{"compound": "β-Si3N4(0001) with 6.0 NH2 and 6.0 NH per nm²", "system": "reaction N-H* + Ti(NMe2)4 → N-Ti(NMe2)3* + HNMe2 (first ligand exchange), 1.50 nm² cell", "method": "r2SCAN+rVV10", "d_Ti-N (new bond, final state) [Å]": 1.93}
{"compound": "TiN(111), with a full layer of NH in the places of the next N", "system": "reaction N-H* + TiCl4 → N-TiCl3* + HCl (first ligand exchange), 0.93 nm² cell", "method": "r2SCAN+rVV10", "d_Ti-N (new bond, final state) [Å]": 1.89}
{"compound": "AlN(10-10) fully covered by NH2 on the top Al sites and H on the top N sites, one per site", "system": "reaction N-H* + TiCl4 → N-TiCl3* + HCl (first ligand exchange), 0.93 nm² surface cell", "method": "r2SCAN+rVV10", "remark": "other bonds change too", "d_Ti-N (new bond, final state) [Å]": 1.70}